Simulation summary

Y2RuAl (space group P4/mmm, no. 123) by DFT-HSE06 => elastic Debye temperature 350.0 K
CsKMnF2Cl4 (space group I-4m2) by WC => largest spin moment on one atom 2.749 μB
Sr2PtZn (space group R3m, no. 160) by DFT-r2SCAN => resistivity times mean free path, ρλ (in the basal plane) 20.08 10⁻¹⁶ Ω m², resistivity times mean free path, ρλ (along c) 22.18 10⁻¹⁶ Ω m²
PdCu3 (space group P63/mmc) by DFT-r2SCAN => lattice constant a 5.203 Å, lattice constant c 4.224 Å, density 9.963 g/cm³, mean distance to the nearest neighbour 2.559 Å
MgBe7S5Se3 (space group P3m1, no. 156) by PET-OMat-S+D3(BJ) (machine-learned potential) => elastic constant C44 27.99 GPa, Poisson's ratio (Hill average) 0.280, longitudinal speed of sound in a polycrystal 6.738 km/s, transverse speed of sound in a polycrystal 3.724 km/s, elastic Debye temperature 491.0 K
Ga2AlNP2 (space group Imm2, no. 44), at 2 GPa by AM05 => calculated band gap 0.41 eV
HfTiMoPt (space group P4mm, no. 99) by MACE-MPA-0 (machine-learned potential) => formation energy -0.63 eV per atom
HfRuCuSi2 (space group I-4m2) by DFT-r2SCAN (remark: without LO-TO splitting) => highest zone-center phonon frequency 531 cm⁻¹
NaRhTe2 (space group R-3m, no. 166) by DFT-PBEsol => lowest optical phonon at the zone centre (negative if imaginary) 90.39 cm⁻¹
ScPtCuZn (space group I-4m2, no. 119), with the lattice vectors of ScPtPdZn by DFT-HSE06 => calculated band gap 0.00 eV
cubic spinel CdIn2O4, uniaxial strain ε = +1% along [001] by vdW-DF-cx => lowest optical phonon at the zone centre (negative if imaginary) 72.82 cm⁻¹
FeCo3Pt2 (space group P2/m) by PET-OMat-S (machine-learned potential) (remark: without LO-TO splitting) => highest zone-center phonon frequency 263 cm⁻¹
InGa3TlSb5 (space group R3m, no. 160) by TASK => calculated band gap 0.00 eV
RhB2 (space group Pmmn, no. 59) by DFT-HSE06 => volume 9.1 Å³ per atom
SiBr4 (space group I-42m) by HSE06+D3 => lowest optical phonon at the zone centre (negative if imaginary) 28.83 cm⁻¹
CsTlSiCl5Br (space group Imm2) by r²SCANh => volume 28.5 Å³ per atom
Sc3CoCu2 (space group P2/m, no. 10) by DFT-PBEsol => net magnetic moment 0.02 μB per atom
Mg2Zn2SSe3 (space group P3m1, no. 156), uniaxial strain ε = -2% along [11-20] by DFT-r2SCAN => volume 23.4 Å³ per atom
Al4P3As (space group P-4m2, no. 115) by GFN1-xTB (tight binding) => elastic constant C44 46.31 GPa, Poisson's ratio (Hill average) 0.282, Vickers hardness (empirical estimate) 5.356 GPa, longitudinal speed of sound in a polycrystal 6.618 km/s, transverse speed of sound in a polycrystal 3.647 km/s, elastic Debye temperature 435.4 K
TaNb2Au6 (space group R-3m, no. 166) by DFT-PBEsol => bulk modulus 210 GPa
Pd3CuSn2 (space group P4/mmm, no. 123) by LAK => formation energy -0.20 eV per atom
Ti2NbSn (space group Ama2, no. 40), with the lattice vectors of Ti2VSn by DFT-r2SCAN (remark: doubtful: the average over energy may be far from the value at the Fermi level itself, and can even change the other way) => density of states within about 0.2 eV of the Fermi level 1.312 states/eV per atom
Ca4BiTe2Br (space group I4/mmm, no. 139) by DFT-PBEsol => bulk modulus 36 GPa
ZnSbS3 (space group C2/m) by r²SCAN+D3(BJ) => volume 23.1 Å³ per atom